DFT results

T-phase (P42/nmc) ZrO$_{2}$ (001) film with 6 layers of metal ions and vacuum on both sides, orientation given for a 3.6 × 3.6 × 5.2 Å bulk cell, each surface carrying 3 adsorbed H$_{2}$O per 26 Å² / r2SCAN+rVV10 (remark: not checked against measurements; the film left that phase as it relaxed, and what it became depends on the search; some molecules are loosely bound and turn easily; sensitive to the arrangement of H) / effective coordination number in cation layer 1, counted from the surface with the higher vacuum level 6.2 / effective coordination number in cation layer 2, counted from the surface with the higher vacuum level 6.5 / effective coordination number in cation layer 3, counted from the surface with the higher vacuum level 6.6 / effective coordination number in cation layer 4, counted from the surface with the higher vacuum level 6.5 / effective coordination number in cation layer 5, counted from the surface with the higher vacuum level 6.5 / effective coordination number in cation layer 6, counted from the surface with the higher vacuum level 6.3